First-principles data

bixbyite In2O3 (Ia-3), vacancy of In, charge +1, spin 1, on the In site with 6 O at a mean 2.19 Å, about C1 symmetry, nucleus: In with 6 O at 2.11 to 2.23 Å, 2.18 Å from the atom with the most spin by HSE06 (remark: a lower, rearranged state exists; the state is in doubt) => CQ(¹¹⁵In) 170 MHz, ηQ 0.30, local spin population from Voronoi analysis -0.006 electrons, integrated s spin density inside the atomic PAW sphere -0.004 electrons, integrated p spin density inside the atomic PAW sphere -0.006 electrons, d-orbital spin population in the atom's PAW sphere -0.001 electrons